First-principles data

formula & case & theory & remark & isotropic component of the aluminum-27 hyperfine interaction [MHz] & ²⁷Al anisotropic hyperfine constant b (A∥ = a + 2b) [MHz] \\
\hline
wurtzite AlN & point defect Oᵢ, charge -1, spin 1/2, about Cs symmetry, nucleus: Al with 4 N at 1.77 to 1.91 Å, 1.77 Å from the atom with the most spin & r2SCAN on HSE06 geometries & this charge is never the stable one; the isotropic part lacks core polarization & -28.2 & 1.86 \\